crystal  symmetry  system  theory  result
HfTiSi$_2$  Pmc2$_1$  +4.5% isotropic strain within the (001) plane  LDA  V/N 16 A^3/atom
Ba2CaAs2  Cmc21  -  GGA-PBEsol  effective mass of electrons 0.38 m_e